DFT results

LAK on r2SCAN geometries run on a-InGaZnO (In:Ga:Zn = 2:1:2), Zn atom (with a share of the trapped electrons; neighbours O at 1.94, 1.99 and 2.17 Å; nearest metal In at 2.54 Å; 3.84 Å from the defect) at interstitial H (charge -1; as a hydroxyl; nearest metals Zn at 2.4 Å, In at 2.5 Å, Zn at 2.7 Å, Zn at 2.7 Å and In at 2.9 Å) (remark: such values missed their lab check; a learned potential made the glass; metals trap two of the electrons, and in HSE06 such forms are almost never as stable as charge +1; includes a lasting rearrangement of the glass) finished: ⁶⁷Zn NQCC (C_Q) = -22.9 MHz, EFG tensor asymmetry = 0.81
r2SCAN+rVV10 run on isolated slab with 5 metal-atom layers built from bulk ferroelectric Pca21 ZrO₂ in the (111) orientation, polar axis along c, 1 O per surface replaced by 2 F each, per 46 Å² cell (remark: not checked against measurements; it may have no barrier to the lower form; only metastable) finished: cation interlayer relaxation Δd_1,2 vs. bulk (counted from the P+ surface) = -1.1 %, cation interlayer relaxation Δd_2,3 vs. bulk (counted from the P+ surface) = 1.0 %, cation interlayer relaxation Δd_3,4 vs. bulk (counted from the P+ surface) = 1.1 %, cation interlayer relaxation Δd_4,5 vs. bulk (counted from the P+ surface) = 1.4 %
r2SCAN ΔSCF on r2SCAN+rVV10 geometries run on hydroxylated (-111) surface of monoclinic HfO₂ with 2.3 terminal and 2.3 bridging OH groups per nm², C atom (bonded to 3 H and Al) of intact adsorbed AlMe3, adsorption density 0.76 nm⁻² (remark: its lab check passed, but had no case like this) finished: C 1s core ionization energy (relative to the vacuum level of the surface with no adsorbate, calibrated using one experimental peak) = 287.70 eV
RPBE on rescaled r2SCAN geometries run on W (space group Im-3m, No. 229), unsupported (110) film with a thickness of 0.67 nm, made, thickness: 3 atomic layers, top-side adsorbate: ordered Cl at 7 atoms/nm², temperature: 300 K, transport direction: [001] (remark: not checked against measurements; the adsorbed atoms are so close that they probably repel and overlap) finished: ballistic conductance per unit width = 8.29 G₀/nm, area-normalized ballistic conductance = 0.947 ×10¹⁵ S/m², ballistic conductance per unit area relative to bulk = 1.05, conductivity ratio σ/σ_bulk assuming equal, constant relaxation times = 0.620, ballistic conductance normalised by that of the bare film for the same transport direction = 0.724
B2GP-PLYP-D3(BJ)//ωB97X-D3(BJ) run on gaseous SeO2Br2, name: dibromodioxoselenium (remark: not checked against measurements) finished: VIE = 11.80 eV, vertical first electron affinity = 2.46 eV, adiabatic EA = 3.80 eV, negative-ion vertical detachment energy = 4.55 eV
RPBE run on CaF₂ (space group Fm-3m, No. 225), C1 fluorite lattice, fully relaxed shear along [100] on the (001) plane finished: shear component of the Cauchy stress at an imposed shear strain of 21% = 4.49 GPa
r2SCAN+rVV10 run on Si₂₈B₆P₄O₇₅ glass (a borophosphosilicate with Si, B and P in the atomic proportions 14:3:2), reaction P-O + NH3 → P-NH2 + H-O of one molecule with one P-O bond, at one 1.56 Å bond picked for a low transition state, with the attacked P bonded to 4 O, and the leaving O to 1 B and 1 P at an angle of 110° to the bond, with the molecule beside it, before it reacts (remark: the glass is a bond-switching model; other bonds change too) finished: net Bader charge of the phosphorus atom under attack = 3.70 e, AIM charge on the departing oxygen atom = -1.52 e, QTAIM charge of the molecule's N atom = -1.27 e, transferred-H Bader charge = 0.46 e
r2SCAN+rVV10//rev-vdW-DF2 run on crystalline Co(SiF₃)(CO)₄, molecular crystal, space group Cmce, 4 formula units per primitive cell (remark: the same calculation in rev-vdW-DF2 missed its lab check on differences between like compounds; melting and decomposition are ignored) finished: log₁₀[p_vap(-75 °C)/Pa] = -3.2, log₁₀[p_vap(-25 °C)/Pa] = 0.5, log₁₀[p_vap(25 °C)/Pa] = 3.0, sublimation temperature T_sub at a vapour pressure of 1 mmHg = 279 K
transition-state theory on optB88-vdW//r2SCAN+rVV10 run on amorphous SiO2 with 4.1 OH per nm², reaction [C4H10O2Si]H* + HfCl4 → [C4H10O2Si]HfCl3* + HCl at a full inhibitor layer of butyltrihydroxysilane (bound by Si(nBu)(OH)3 + H* → SiC4H11O2* + H2O; 2.8 per nm²), less one molecule per cell,, 1.45 nm² cell, gas at 10 Pa (remark: not checked against measurements; one patch of a glass that a learned potential made; the slab has a lower form; with estimated vibrations) finished: base-10 logarithm of the unimolecular rate constant from the adsorbed state in s⁻¹ at 250 °C = 7.0
B2GP-PLYP-D3(BJ)//ωB97X-D3(BJ) run on gas-phase DEA reaction HfOI₂ + e⁻ → HfI₂⁻ + O (remark: not checked against measurements) finished: thermodynamic threshold (T = 0 K) = 6.06 eV
r2SCAN+rVV10 run on polar orthorhombic (Pca21) Hf0.75Zr0.25O2 with uncompensated vacancies on 4.69% of the O sites, stress-free, one quasi-random Hf24Zr8O61 cell, single domain, axis 1 the long one and 3 along the polarization as counted from fluorite (remark: not checked against measurements) finished: piezoelectric stress coefficient e33 = -1.76 C m⁻², piezoelectric stress coefficient e31 = -1.32 C m⁻², piezoelectric stress coefficient e32 = -1.47 C m⁻², piezoelectric stress coefficient e15 = -0.18 C m⁻², piezoelectric stress coefficient e24 = 0.63 C m⁻²
RPBE//rev-vdW-DF2 run on the reaction CH2CH* → CH2C* + H* on Co/Si-terminated CoSi(100) finished: activation energy (Ea) relative to the adsorbed reactant state = 1.38 eV
LAK on r2SCAN geometries run on a-In-Zn-O (cation ratio In:Zn = 1:1), O atom (bonded to 2 In and 2 Zn at 1.93 to 2.14 Å), sample 2, generated by quenching, no defect introduced (remark: such values missed their lab check; a learned potential made the glass) finished: ¹⁷O quadrupolar coupling constant C_Q = -1.69 MHz
r2SCAN+rVV10 run on Sb on Se's site in free-standing monolayer 2H-MoSe2 (remark: such values missed their lab check) finished: (1+/0) donor level above the valence band = -0.20 eV, (1+/0) donor level below the conduction band = 1.77 eV, charge-state transition energy E(+1/0) on the absolute vacuum scale = -5.78 eV, (0/1-) acceptor level above the valence band = 0.56 eV, (0/1-) acceptor level below the conduction band = 1.01 eV, charge-state transition energy E(0/-1) on the absolute vacuum scale = -5.02 eV
HISS run on interstitial H near the interface of amorphous Al2O3 on amorphous SiO2, 1.5 Å into the amorphous SiO2 from interface 2, bonded to 1 O at charge +1, bonded to 1 Al at charge -1 (remark: one site in one model; a metastable level in HSE06; its depth differs with its charge; the same calculation in HSE06 missed its lab check) finished: (0/-1) charge transition level above the VBM of amorphous Al₂O₃ = 2.56 eV
ωB97X-D3(BJ) run on gaseous AlMe2(NMe3), name: dimethyl(trimethylamine)aluminium finished: center-to-ligand Al-C separation = 1.987 Å, distance between Al and N = 2.098 Å, C–Al–C valence angle = 114 degrees, bond angle ∠(C–Al–N) = 102 degrees